Compound & Symmetry & Theory & Average nearest-neighbor distance at the 4-coordinate Ta site [Å] \\
\hline
TaSi5C6 & Pm & DFT (PBE) & 2.063 \\
NiSnTa2O8 & C2/m & DFT (PBE) & 1.876 \\
TaSi5C5Sn & Cm & DFT (PBEsol) & 2.253 \\